First-principles data

Crystal & Space group & Case & Theory & Remark & Result & expt. \\
\hline
Ti$_{2}$BiKO$_{6}$ & P4/mmm & - & r²SCAN & doubtful & hole effective mass m$_{h}$* harmonically averaged over directions 1.533 m_0 & - \\
calcite-type ScBO3 & R-3c & - & RPBE+U & - & hole effective mass m$_{h}$* harmonically averaged over directions 1.676 m_0 & - \\
Pd3Nb2Se8 & Pbam & - & GGA-PBEsol & doubtful & hole effective mass m$_{h}$* harmonically averaged over directions 0.829 m_0 & - \\
CaPbF4 & P4/nmm & - & DFT-LDA & - & hole effective mass m$_{h}$* harmonically averaged over directions 2.319 m_0 & - \\
GaRbH$_{4}$ & I-4m2 & shear strain of +1.5% between the [001] and [110] directions & GGA-PBEsol & - & hole effective mass m$_{h}$* harmonically averaged over directions 0.934 m_0; E$_{strained}$ − E$_{unstrained}$ 0.011 meV per atom; shear component of the stress tensor 0.028 GPa & - \\
SnSiO$_{4}$ & P2$_{1}$ & under uniaxial strain of +0.75% in the [001] direction & GGA-PBEsol & doubtful & hole effective mass m$_{h}$* harmonically averaged over directions 5.162 m_0 & - \\
germanium dioxide & Pccn & +4.5% biaxial strain parallel to (001) & GGA-PBE & - & hole effective mass m$_{h}$* harmonically averaged over directions 2.549 m_0; E$_{strained}$ − E$_{unstrained}$ 22.87 meV per atom; half-trace of the in-plane stress tensor (compression negative) 5.369 GPa & - \\
GeBiSbTe4 & R-3m, rhombohedral & - & r²SCAN+rVV10 & - & hole effective mass m$_{h}$* harmonically averaged over directions 0.082 m_0 & - \\
Cd$_{4}$SSe$_{2}$Te & Pm & +2% biaxial strain parallel to (001) & SCAN & - & hole effective mass m$_{h}$* harmonically averaged over directions 0.242 m_0; E$_{strained}$ − E$_{unstrained}$ 4.659 meV per atom; half-trace of the in-plane stress tensor (compression negative) 1.317 GPa & - \\
TiHfPb$_{2}$O$_{6}$ & P4/mmm & - & GGA-PBEsol & doubtful: the differences between the cells may be largely numerical noise or rounding & hole effective mass m$_{h}$* harmonically averaged over directions 0.425 m_0 & - \\
GaInO$_{3}$ & P6$_{3}$/mmc & +1.6% biaxial strain parallel to (0001) & DFT-LDA & - & hole effective mass m$_{h}$* harmonically averaged over directions 1.518 m_0; E$_{strained}$ − E$_{unstrained}$ 5.509 meV per atom; half-trace of the in-plane stress tensor (compression negative) 4.763 GPa & - \\
Sn$_{2}$ZnMgO$_{6}$ & R3 & +1.5% biaxial strain parallel to (0001) & GGA-PBE & - & hole effective mass m$_{h}$* harmonically averaged over directions 2.030 m_0 & - \\
WSnO$_{5}$ & Pm & under uniaxial strain of -1.2% in the [001] direction & GGA-PBEsol & doubtful & hole effective mass m$_{h}$* harmonically averaged over directions 2.086 m_0 & - \\
Al$_{3}$GaZn$_{2}$O$_{8}$ & R-3m & keeping the Zn$_{2}$InAl$_{3}$O$_{8}$ lattice & GGA-PBEsol & doubtful & hole effective mass m$_{h}$* harmonically averaged over directions 0.782 m_0 & - \\
Cd$_{5}$S$_{4}$Se & Imm2 & under uniaxial strain of -1.2% in the [001] direction & GGA-PBEsol & - & hole effective mass m$_{h}$* harmonically averaged over directions 0.266 m_0; E$_{strained}$ − E$_{unstrained}$ 0.351 meV per atom; uniaxial stress σ (positive in tension) -0.310 GPa & - \\
CdPbSSe & P3m1 & under uniaxial strain of -1% in the [11-20] direction & SCAN & - & hole effective mass m$_{h}$* harmonically averaged over directions 0.510 m_0 & - \\
Rb3Ge3Br2ClI6 & Cm & +0.75% biaxial strain in the (001) plane & GGA-PBE & - & hole effective mass m$_{h}$* harmonically averaged over directions 0.047 m_0 & - \\
NbCu$_{3}$Te$_{2}$S$_{2}$ & Cmm2 & - & r²SCAN & - & hole effective mass m$_{h}$* harmonically averaged over directions 0.466 m_0 & - \\
Zn$_{3}$MgO$_{4}$ & Cc & -3% biaxial strain parallel to (001) & DFT-LDA & - & hole effective mass m$_{h}$* harmonically averaged over directions 0.710 m_0; E$_{strained}$ − E$_{unstrained}$ 9.541 meV per atom; half-trace of the in-plane stress tensor (compression negative) -4.333 GPa & - \\
MgZnSi2O6 & R3 & - & GGA-PBE & - & hole effective mass m$_{h}$* harmonically averaged over directions 2.243 m_0 & - \\
AlSc$_{2}$N$_{3}$ & C2/m & - & r²SCAN & - & hole effective mass m$_{h}$* harmonically averaged over directions 0.434 m_0 & - \\
NbTl$_{3}$Se$_{4}$ & I-43m & keeping the Tl$_{3}$VSe$_{4}$ lattice & revPBE & - & hole effective mass m$_{h}$* harmonically averaged over directions 0.717 m_0 & - \\
vacancy-ordered double perovskite potassium hexabromostannate & Fm-3m & keeping the K$_{2}$SeBr$_{6}$ lattice & r²SCAN+rVV10 & doubtful & hole effective mass m$_{h}$* harmonically averaged over directions 1.133 m_0 & - \\
w-boron nitride & P6$_{3}$mc & +1.5% biaxial strain parallel to (0001) & mBJ & - & hole effective mass m$_{h}$* harmonically averaged over directions 0.727 m_0 & - \\
Ti$_{3}$HfO$_{8}$ & I-42m & - & GGA-PBEsol & - & hole effective mass m$_{h}$* harmonically averaged over directions 1.365 m_0 & - \\
HgMg$_{5}$S$_{6}$ & P3m1 & - & GGA-PBEsol & - & hole effective mass m$_{h}$* harmonically averaged over directions 0.487 m_0 & - \\
WHfO$_{5}$ & I4mm & - & DFT-LDA & doubtful & hole effective mass m$_{h}$* harmonically averaged over directions 1.558 m_0 & - \\
CuTe$_{2}$I & P2$_{1}$/c & shear strain of +4.5% between the [001] and [010] directions & PBE+D3(BJ) & doubtful: it relaxed to a cell whose proportions differ from the given one's by over 8% & hole effective mass m$_{h}$* harmonically averaged over directions 0.792 m_0; E$_{strained}$ − E$_{unstrained}$ 2.915 meV per atom; shear component of the stress tensor 0.706 GPa & - \\
Hg$_{6}$S$_{5}$Se & P3m1 & - & TASK & doubtful: the gap is so narrow that the bands may be inverted & hole effective mass m$_{h}$* harmonically averaged over directions 0.150 m_0 & - \\
cubic potassium hexabromoplatinate(IV) & Fm-3m & - & r²SCAN & doubtful & hole effective mass m$_{h}$* harmonically averaged over directions 1.104 m_0 & - \\
SiC & P-6m2 & +1.2% biaxial strain in the (0001) plane & rev-vdW-DF2 & doubtful & hole effective mass m$_{h}$* harmonically averaged over directions 0.721 m_0 & unstrained SiC (4H, P63mc): hole mass 1 m_e (300 K) \\
AlGa$_{3}$N$_{4}$ & Pm & (001) plane strained biaxially by -2.25%, remaining dimensions unchanged & PBE+D3(BJ) & - & hole effective mass m$_{h}$* harmonically averaged over directions 0.557 m_0 & - \\